DFT results

Compound & Symmetry & experiment & Functional & Remark & Result \\
\hline
columbite MgNb2O6 (010) with a hexagonal Ti (0001) overlayer, lattice match 2 & - & - & r²SCAN+rVV10 & this method failed a lab check: work of separation & work of separation W_sep 3.43 J/m² \\
orthorhombic MoO3 (100)/cubic CaF2 (111) heterojunction, lattice match 2 & - & - & r²SCAN+rVV10 with HSE06 band edges & - & hole barrier from MoO3 into CaF2 -0.135 eV; electron barrier from CaF2 into MoO3 -6.42 eV \\
tetragonal CrO2 (100) with a rhombohedral Sb (0001) overlayer & - & - & r²SCAN+rVV10 & - & work of separation W_sep 0.945 J/m²; closest atomic contact across the interface 1.98 Å; ΔΦ (Sb relative to CrO2) -2.25 eV \\
orthorhombic In4Te3 (010) with a cubic ZrMo2 (111) overlayer, lattice match 2 & - & - & r²SCAN+rVV10 & this method failed a lab check: work of separation & work of separation W_sep 2.20 J/m² \\
tetragonal CuGaSe2 (110) with a cubic ScAuSn (110) overlayer & - & - & r²SCAN+rVV10 & - & work of separation W_sep 1.29 J/m²; closest atomic contact across the interface 2.53 Å; interface dipole Δ -0.467 eV \\
orthorhombic HfSi (001) with a FeB-type ZrGe (010) overlayer, lattice match 3 & - & - & r²SCAN+rVV10 & - & work of separation W_sep 2.49 J/m²; closest atomic contact across the interface 2.36 Å; ΔΦ (ZrGe relative to HfSi) -0.270 eV \\
GaAs/Al0.625Ga0.375As0.625P0.375 heterojunction, (001) orientation, at the in-plane lattice constant of GaAs & - & - & HSE06 with spin–orbit coupling & - & electron barrier from GaAs into Al0.625Ga0.375As0.625P0.375 0.119 eV; hole barrier from GaAs into Al0.625Ga0.375As0.625P0.375 0.482 eV; theoretical E_g(GaAs) 1.30 eV; theoretical E_g(Al0.625Ga0.375As0.625P0.375) 1.90 eV \\
trigonal SiO2 (10-10) with a tetragonal ScPO4 (110) overlayer & - & - & r²SCAN+rVV10 & - & closest atomic contact across the interface 1.68 Å \\
Pt(111) on MgO(110) (rock salt structure) & - & - & r²SCAN+rVV10 with HSE06 band edges & - & Schottky barrier Φ_n 3.62 eV \\
Cmc21 BaMgF4(010) on Pbam PbZrO3(001) & - & - & r²SCAN+rVV10 with HSE06 band edges & - & hole barrier from BaMgF4 into PbZrO3 -4.72 eV; electron barrier from PbZrO3 into BaMgF4 1.21 eV \\
bcc Na (100)/rhombohedral CuFeO2 (01-12) stack & - & - & r²SCAN+rVV10 with HSE06 band edges & this method failed a lab check: a barrier's change between two metals on one substrate & Schottky barrier Φ_n 0.716 eV; Schottky barrier Φ_p 1.00 eV \\
RuAl (110)/Al2O3 (100) (β-gallia type) stack & - & - & r²SCAN+rVV10 & this method failed a lab check: a work of adhesion's change between two substrates & work of separation W_sep 0.640 J/m²; adhesion work (no more than twice the surface energy of the metal) 0.636 J/m²; wetting angle 140 deg \\
I41/amd TaBO4(110) on Cmcm SnSe(010) & - & - & r²SCAN+rVV10 & - & work of separation W_sep 0.0802 J/m²; closest atomic contact across the interface 2.92 Å; interface dipole Δ 0.628 eV \\
hexagonal PtSn (10-10) with a tetragonal CuAl2 (110) overlayer & - & - & r²SCAN+rVV10 & - & work of separation W_sep 1.92 J/m²; closest atomic contact across the interface 2.53 Å; ΔΦ (CuAl2 relative to PtSn) -0.153 eV \\
bilayer of Ta2CS2 & - & - & r²SCAN+rVV10 & - & normal stiffness per unit area 79.6 GPa/nm; interlayer sliding stiffness 20.3 GPa/nm; interlayer gap between outermost atomic planes 3.06 Å \\
B33 TiNi & Cmcm & TiNi (B2, Pm-3m): bulk modulus 140 GPa & r2SCAN & - & compression modulus 168 GPa \\